| compound | space group | method | result |
|---|---|---|---|
| MoPdTi3 | Cmcm | r²SCAN | absorption of a small sphere in water (400 to 700 nm) 10 μm²/μm³; absorption of a small sphere in water (700 to 1350 nm) 3.3 μm²/μm³ |
| ZrTaOs | Imma | r²SCAN | calculated band gap 0.00 eV |